When an O atom (neighbours Ga at 1.90 Å (which has 4 O), Ga at 1.94 Å (5 O), Zn at 1.99 Å (4 O), In at 2.24 Å (6 O)) in low-density amorphous InGaZnO₄ (5.53 g/cm³) (melt-quench model no. 1, without defects, 1 eV smearing, energy calibration from the experimental ZnO peak position) is calculated with LAK with a full core hole on r²SCAN geometries (remark: such values missed their lab check; a learned potential made the glass), the onset of the O K-edge absorption (where the cross-section reaches 0.25 Mb) is 532.59 eV, the centroid of the O K-edge absorption (over 528 to 548 eV) is 538.83 eV and the peak energy of the O K-edge absorption (the only peak) is 537.4 eV.